Computed values

According to rev-vdW-DF2, 2-atom Ru cluster on CH₃-covered Si(111) with full coverage of one CH₃ on each top-layer Si atom (most stable cluster geometry obtained, surface reaction not included) (remark: the same calculation in r2SCAN+rVV10 missed its lab check; may include a change of the surface itself; an atom lies within the surface; includes the cost of raising sunken adatoms to the surface; a much lower form may have been missed; rests on an intact structure that is metastable against reacting with the surface) has a binding energy per atom against isolated adatoms (positive if bound) of -2.97 eV and an energy to detach one atom as an isolated adatom of -5.94 eV. According to r²SCAN-D4/SMD//B3LYP-D4, the ethylenediamine-assisted reaction Si(OSiH₃)₂F-OSiH₃ + H2O (aq, Si-O cleavage, SiO₂ cluster model) (3 additional explicit water molecules, 1 M etchant, associative mechanism) (remark: this method missed its lab check; in ωB97M-V/SMD it lies below a neighboring minimum, so is no barrier from that side) has a Gibbs energy of the second transition state relative to the separated reactants (H transfer, 25 °C) of -1.7 kJ/mol. At the rev-vdW-DF2 level, IrO(acac) adsorbed on Ir(211) (acac: acetylacetonate) shows a shortest bond from adsorbate Ir to surface Ir of 2.57 Å, a shortest bond from adsorbate C to surface Ir of 2.17 Å, a shortest bond from adsorbate O to surface Ir of 2.00 Å, a longest C-C bond length within the adsorbate of 1.51 Å, a Ir-O bond length within the adsorbate of 2.11 Å and a longest C-O bond length within the adsorbate of 1.36 Å. At the HSE06 on r²SCAN geometries level, an In atom (bonded to 6 O; 3.20 Å from the defect) at interstitial H (charge +1; as a hydroxyl; nearest metals In at 2.6 Å, In at 2.6 Å, In at 2.9 Å, In at 3.0 Å and In at 3.2 Å) in amorphous-phase In₂O₃ (remark: such values missed their lab check, which had only other elements; a learned potential made the glass) shows a quadrupole coupling C_Q of ¹¹⁵In of 114 MHz. According to r²SCAN+rVV10, an m-Hf₀.₅Zr₀.₅O₂ (011) slab in vacuum (P21/c, 8 cation layers) (hafnium and zirconium occupying alternate planes, 2 H₂O added to each face of the 38 Å² cell) (remark: not checked against measurements) has a surface stress along the cell's 5.11 Å edge (positive if tensile) of -1.38 N/m, a surface stress perpendicular to the cell's 5.11 Å edge (positive if tensile) of 0.00 N/m and a magnitude of the shear surface stress along the cell's 5.11 Å edge of 0.73 N/m. At the r2SCAN level, an Ru atom inserted into amorphous Zn₂SiO₄ (charge state +2, averaged over cells) (remark: a learned potential made the glass) shows a Bader charge of Ru (at the transition state of migration) of 1.07 e, a net spin moment (at the transition state of migration) of 2 μB, a distance from Ru to its nearest atom (at the transition state of migration) of 1.98 Å and a strain energy of the glass (at the transition state of migration) of 3.47 eV. At the optB88-vdW//rev-vdW-DF2 level, a layer of N adatoms on tetragonal MoSi₂(110) with Mo/Si termination (simulation cell of 1.25 nm² in the surface plane) (remark: not checked against measurements; the surface itself rearranges; at best metastable in rev-vdW-DF2; lies above a mixture of thinner and denser layers in rev-vdW-DF2; may be far too high, as forms that rebuild the surface were set aside) shows a mean formation energy per adsorbate (11.2 per nm², against N2(g)) of -0.55 eV. According to PBEsol + Landauer transport, the Σ5 (310)[001] symmetric tilt GB in CsCl-type NiAl with Mn on Ni sites (3.86 at/nm² of solute) (remark: the same calculation in r2SCAN missed its lab check on pure metals' clean boundaries; what a magnetic solute adds depends strongly on the functional; may not be converged) has a specific resistance added to the clean boundary's of 0.262 fΩ m², a specific resistance of 0.818 fΩ m², a mean electron reflection probability of 45.2 % and a Landauer conductance per area of 0.5517 ×10¹⁵ S/m².